formula, space group, case, functional, remark, result
Cu3NiTe2Se2, Cmm2, -, MACE-MPA-0 (machine-learned potential), -, Hill shear modulus 7.03 GPa; Hill Young's modulus EH 18.73 GPa; highest phonon frequency at q = 0 for the cell used in the calculation 207.3 cm-1; mixing enthalpy with respect to P-43m Cu3NiTe4 and P-43m Cu3NiSe4 -10.90 meV atom⁻¹; Poisson's ratio (Hill) 0.332; longitudinal acoustic velocity (polycrystalline average) 2.184 km/s
SrCrF6(11-20), R-3m, slab thickness = 7.1 Å, DFT (PBEsol), -, work function 7.1 eV
La2Ir4AlSn3, P-4m2, "neutral missing Sn atom (5-fold site), cell size N_atoms = 30", DFT (PBEsol), -, D(E) averaged from about 0.4 eV below to about 0.4 eV above EF 0.713 states/eV per atom
BaPtGaSnGe, Aem2, -, DFT (PBEsol), -, formation energy -0.7 eV/atom
La3Pt3Ge, P-1, "Zn replacing Ge, site fraction 1/4", r2SCAN meta-GGA, -, D(E) averaged from about 0.4 eV below to about 0.4 eV above EF 0.690 states/eV per atom
Ba2Cd, I4/mmm, "(110) surface, 8.9 Å film", DFT (PBEsol), -, D(E) averaged from about 0.2 eV below to about 0.2 eV above EF 1.161 states/eV per atom
TaMo2Se2Te4, P3m1, "neutral missing Te atom (site 4 of 4), 36-atom supercell, referenced to the pure elements", r2SCAN+rVV10, -, ΔEf 2.8 eV
In3Al2P3Sb2(010), Cm, slab thickness = 8.4 Å, DFT (PBEsol), -, conduction band minimum below the vacuum level 4.1 eV
InAlP2, Aem2, "Cd substituting for In (site 1 of 2), 1 in 8", r2SCAN+rVV10+SOC, doubtful, substitution energy 1.3 eV
Ti2NbRh3(110), P4/mmm, slab thickness = 6.2 Å, r2SCAN meta-GGA, -, work function 4.3 eV
Sr2Ba3CdPb2Te8, C2/m, -, r2SCAN meta-GGA, -, average bond length from Ba to its 6 closest atoms 3.446 angstrom; average bond length from Cd to its 6 closest atoms 3.290 angstrom
MgLa2Si2, P4/mbm, "Ca substituting for La, 1 in 12", HSE06 hybrid DFT, -, D(E) averaged from about 0.4 eV below to about 0.4 eV above EF 0.317 states/eV per atom
BaLa2RuO6, R-3, "neutral missing La atom, cell size N_atoms = 40", vdW-DF2, -, calculated maximum gap around the Fermi energy 0.376 eV; calculated HOMO-LUMO energy gap ΔEHL 0.000 eV
Pb4SnS4Se, I4mm, -, r2SCAN meta-GGA, -, volume per atom 27 A^3/atom
HfZr2TiN4, P-6m2, -, BLYP, -, D(E) averaged from about 0.4 eV below to about 0.4 eV above EF 0.315 states/eV per atom
Mg2SiGeO6, P1, "neutral Mg vacancy (6-fold site), 30-atom cell, from the pure elements", BLYP, doubtful: it includes the strain energy of another functional's geometry, ΔEf 5.4 eV